{"formula": "orthorhombic NiLa₂P", "sg": "Cmcm, #63", "xc": "r²SCAN", "density [g/cm³]": 5.77, "energy above competing phases [meV/atom]": 38, "cohesive energy [eV/atom]": 4.98, "states at Fermi level [per eV per atom]": 0.57}
{"formula": "L21 MnNi₂Ge", "xc": "r²SCAN", "density [g/cm³]": 8.48, "energy above competing phases [meV/atom]": 24, "cohesive energy [eV/atom]": 4.39, "states at Fermi level [per eV per atom]": 0.52}
{"formula": "orthorhombic Cu₃Ca₂", "sg": "Cmcm, #63", "xc": "r²SCAN", "density [g/cm³]": 4.27, "energy above competing phases [meV/atom]": 27, "cohesive energy [eV/atom]": 3.26, "states at Fermi level [per eV per atom]": 0.46}
{"formula": "tetragonal TiNdNaO₄", "sg": "P-42₁m, #113", "xc": "r²SCAN", "density [g/cm³]": 5.13, "energy above competing phases [meV/atom]": -2}